## Ni6Ag3Cd2In13 (P3m1, #156), (0001) slab, slab: large
the study of adsorption in BEEF-vdW (on RPBE's structures) results
spread of the adsorption energy of C over BEEF-vdW's ensemble: 0.30 eV
spread of the adsorption energy of CH3 over BEEF-vdW's ensemble: 0.12 eV
spread of the adsorption energy of C less that of CH3 over BEEF-vdW's ensemble: 0.24 eV

## LuScCu4 (F-43m, #216), (100) slab
the study of adsorption in BEEF-vdW (on RPBE's structures) results
spread of the adsorption energy of C over BEEF-vdW's ensemble: 0.29 eV

## Ni6Rh3Sb7Te5 (P31m), (0001) surface, slab: large
the study of adsorption in BEEF-vdW (on RPBE's structures) results
spread of the adsorption energy of C over BEEF-vdW's ensemble: 0.26 eV
spread of the adsorption energy of CH3 over BEEF-vdW's ensemble: 0.17 eV
spread of the adsorption energy of C less that of CH3 over BEEF-vdW's ensemble: 0.30 eV

## WPt3 (Pmmn, #59), (001) slab, slab: large
the study of adsorption in BEEF-vdW (on RPBE's structures) results
spread of the adsorption energy of C over BEEF-vdW's ensemble: 0.24 eV
spread of the adsorption energy of O over BEEF-vdW's ensemble: 0.51 eV
spread of the adsorption energy of C less that of O over BEEF-vdW's ensemble: 0.66 eV

## TaPt3 (P21/m, #11), (100) slab, slab: large
the study of adsorption in BEEF-vdW (on RPBE's structures) results
spread of the adsorption energy of C over BEEF-vdW's ensemble: 0.36 eV
spread of the adsorption energy of O over BEEF-vdW's ensemble: 0.22 eV
spread of the adsorption energy of C less that of O over BEEF-vdW's ensemble: 0.53 eV

## Ni12In10SnBi3 (R3m, #160), (0001) slab, slab: large
the study of adsorption in BEEF-vdW (on RPBE's structures) results
spread of the adsorption energy of C over BEEF-vdW's ensemble: 0.32 eV
spread of the adsorption energy of CH3 over BEEF-vdW's ensemble: 0.13 eV
spread of the adsorption energy of C less that of CH3 over BEEF-vdW's ensemble: 0.35 eV

## WNiP2 (P63/mmc, #194), (10-14) slab, slab: large
the study of adsorption in BEEF-vdW (on RPBE's structures) results
spread of the adsorption energy of C over BEEF-vdW's ensemble: 0.17 eV
spread of the adsorption energy of O over BEEF-vdW's ensemble: 0.11 eV
spread of the adsorption energy of C less that of O over BEEF-vdW's ensemble: 0.20 eV